With RPBE//rev-vdW-DF2, we obtain for the elementary step CH3OH* → CH2OH* + H* on PF3-covered Ir(111) with 2.9 preadsorbed PF3 per nm² (in-plane cell area 1.03 nm²) a barrier height from the adsorbed reactant to the transition state of 0.82 eV, an activation energy of the reverse reaction from the separately adsorbed products of 0.81 eV and a change in transition-state energy from the clean surface, with both energies relative to the gas of 0.09 eV.
Calculations on H stripping from AlH3(N(CH3)3)* to AlH2(N(CH3)3)* + H* on Ru(0001) precovered with 11.8 F per nm² (in-plane cell area 1.02 nm²) with rev-vdW-DF2 (remark: this method missed its lab check on clean surfaces' barriers; an adsorbed state may be short-lived; it may split as it lands; the saddle has no imaginary mode on a rigid slab; the saddle is mainly another motion than the bond's breaking) yield a barrier height from the adsorbed reactant to the transition state of 0.00 eV.
With r2SCAN+rVV10//rev-vdW-DF2, we obtain for the reaction MoCp2Cl2* → Mo(cyclo[CCHCHCHCH])CpCl2* + H* on Mo(110) precovered with 6.8 Cl per nm² (1.75 nm² cell) (remark: the same calculation in rev-vdW-DF2 missed its lab check on clean surfaces' barriers; an adsorbed state may be short-lived) a barrier height from the adsorbed reactant to the transition state of 0.72 eV.
Calculations on the elementary step SiIN(CH3)2* → N(CH3)2* + SiI* over Mo/Si-terminated MoSi2(110) (tetragonal phase) with optB88-vdW//rev-vdW-DF2 (remark: the same calculation in rev-vdW-DF2 missed its lab check; an adsorbate has partly split) yield a barrier height from the adsorbed reactant to the transition state of 1.00 eV.
Calculations on the reaction RhCp(CO)2* → RhCp(CO)* + CO* on Rh(211) precovered with 11.2 H per nm² (in-plane cell area 1.78 nm²) with rev-vdW-DF2 (remark: this method missed its lab check on clean surfaces' barriers; an adsorbate's ring lies on the surface, and has nearly left its metal) yield a barrier height from the adsorbed reactant to the transition state of 0.22 eV.